At the LDA level, ordered Sn0.5Ge0.5S (P4/mmm) shows a formation energy per atom of -0.41 eV per atom. According to PBE0, wurtzite beryllium telluride has a theoretical lowest direct bandgap of 4.164 eV. As measured, BeTe (F-43m) has a smallest direct gap of 4.2 eV. At the LDA level, β-bismuth(I) iodide ((100) in-plane biaxial strain of +1.2%) shows a hole effective mass (harmonic mean over directions) of 0.186 m₀, an E_strain of 1.301 meV per atom and an average in-plane stress (tensile positive) of 0.436 GPa. At the GGA-PBEsol level, Sb2Ga3P5 (I-4m2) shows a theoretical band gap of 0.00 eV. According to AM05, the Zr-V-W-Re compound Zr4V4W3Re (C2/m) (+2% [100] uniaxial strain, lateral dimensions fixed) has an E_strain of 5.953 meV per atom and a uniaxial stress σ (positive in tension) of 5.240 GPa. According to LDA, PbMgS2 (R-3m) (remark: without LO-TO splitting) has a highest optical phonon frequency at Γ of 268 cm⁻¹. According to GGA-PBEsol, Nb2O5 (Pmmn) has a minimum optical phonon frequency ω_min at the Γ point (imaginary modes negative) of 37.41 cm⁻¹. According to GGA-PBE, body-centered tetragonal carbon has a Debye temperature ΘD from the average sound velocity of 1996 K. As measured, C (diamond, Fd-3m) has a Debye temperature of 1860 K. According to LDA, a free-standing 2D crystal of Si3C5 has a theoretical band gap of 0.69 eV. At the GGA-PBEsol level, ordered In0.75Ga0.25P (Amm2) (at the lattice parameters of In3GaAs4) shows a G_VRH of 31.43 GPa, a VRH-averaged elastic modulus E of 73.62 GPa, a Voigt-Reuss-Hill Poisson ratio ν_VRH of 0.171, an isotropic aggregate VP of 4.359 km/s, a vt (polycrystal) of 2.746 km/s and a Debye temperature ΘD from the average sound velocity of 300.7 K. According to B3PW91, SnPbSSe (Pm) (-1.5% uniaxial strain parallel to [010]) has a theoretical band gap of 1.44 eV. According to GGA-PBE, the Mg-Ta-Hg compound MgTaHg6 (P-6m2) has a mean atomic volume of 21.5 A^3/atom. At the MACE-MPA-0 (machine-learned potential) level, Ag2Li2Cl3Br (Pmm2) (remark: without LO-TO splitting) shows a highest optical phonon frequency at Γ of 252 cm⁻¹. At the GGA-PBE level, the Mn-Fe-Co compound Mn3Fe9Co4 (Pmmm) (-1.5% uniaxial strain parallel to [001]) shows a magnetic moment of 2.04 μ_B/atom. According to r²SCAN, the lanthanum indium tin silicide La4InSnSi4 (P4/m) has a theoretical band gap of 0.00 eV. According to vdW-DF2, YOI (yttrium oxide iodide) (P4/nmm) has a mean atomic volume of 26.1 A^3/atom.